Formula	Symmetry	Case	Theory	min. optical phonon freq. at Γ (imag. as negative) [cm⁻¹]
zinc-blende GaAs	F-43m	+2.25% shear strain between [110] and [001]	PET-OMat-S (machine-learned potential)	248.3